Q: What does r2SCAN+rVV10 give for the etch step (*Si)SiF3 + HCl(g) → *SiH + SiClF3(g) (HCl breaking the last Si-Si back bond; once the site has reacted with 2 F2) on F-Si(100) surface (2×1, 1 F on each dimer atom) (simulation cell of 1.18 nm²) (remark: may include the relief of strain in an etched pit)?
A: The change in outward dipole moment per cell after the reaction step and removal of any gaseous product, relative to the surface before the step is 0.07 e Å.

Q: What does r2SCAN+rVV10 give for the etch step (*O)3SiF + HF(g) + NH3(g) → (*O)2SiF2 + *OH + NH3(g) (HF breaking the Si-O back bond, with NH3 as the proton's relay) on α-cristobalite SiO2(101) with 4.9 F per nm² (1.63 nm² cell) (remark: the saddle covers only a later part of the step)?
A: The change in outward dipole moment per cell from the initial surface to the transition state is 0.61 e Å.